Computed values

| Crystal | Space group | Case | Functional | Remark | Result |
|---|---|---|---|---|---|
| an O vacancy near the interface of amorphous HfO2 on amorphous InGa3Zn2O8 | - | 0.7 Å into the amorphous InGa3Zn2O8 from interface 1, at a site bonded to 1 Ga + 1 Hf + 1 Zn | HISS | one site in one model; one charge is only metastable; the glass itself may hold the carrier; a nearby site is lower; a lower state of another sort isn't counted; includes a wider rearrangement of the stack; not converged with the cell's size; a lower structure may be missing; the same calculation in HSE06 missed its lab check | transition level above valence band of amorphous InGa3Zn2O8 (+2/+1) 4.43 eV |
| diamond cubic Si | Fd-3m | Cd on Si's site, in its lowest form at each charge | HSE06 | the spin is unsure | relaxation volume (charge +1, Fermi level at the valence band top) 11.6 Å³; relaxation volume (charge +1, Fermi level at the conduction band bottom) 8.7 Å³; slope of the formation energy with tensile biaxial strain in the (001) plane (charge +1, Fermi level at the valence band top) -89 meV/%; slope of the formation energy with tensile strain under uniaxial stress along [110] (charge +1, Fermi level at the valence band top) -42 meV/% |
| the gas-phase dissociative ionization e⁻ + RhCp(C2H4) → RhCp⁺ + C2H4 + 2 e⁻ | - | - | r²SCAN-D4//ωB97X-D3(BJ) | not checked against measurements | thermochemical threshold energy at 0 K 8.55 eV |
| zb-AlN:La with La on 4.17% of cation sites | - | stress-free, one quasi-random Al46La2N48 cell | HSE06 on r²SCAN+rVV10 geometries | not checked against measurements | highest filled level relative to the wurtzite phase's (aligned at the anions) 0.01 eV; lowest empty level relative to the wurtzite phase's (aligned at the anions) -0.72 eV |